DFT results

When interstitial C at the asymmetric 61.9° grain boundary (1 -5 5)/(-7 -1 1) (Σ17) in bcc Mo (site ranked 34 of 64 from the most stable by a learned potential, 0.71 solute atoms per nm²) is calculated with PBEsol (remark: not checked against measurements; may depend on the cell's size), the segregation energy, E_seg = E(segregated) − E(most stable site in bulk Mo) is -0.65 eV.